Crystal & Case & Functional & Remark & Isotropic ²⁷Al hyperfine coupling a [MHz] & Axial ²⁷Al hyperfine coupling b (A∥ = a + 2b) [MHz] \\
\hline
aluminum nitride & Ga-vacancy pair (Ga$_\text{Al}$–Vac$_\text{N}$), charge -2, spin 1/2, about Cs symmetry, nucleus: Al with 4 N at 1.86 to 1.90 Å, 5.25 Å from the atom with the most spin, mean of 2 alike & PBEsol on HSE06 geometries & the isotropic part lacks core polarization & 30.1 & 1.65 \\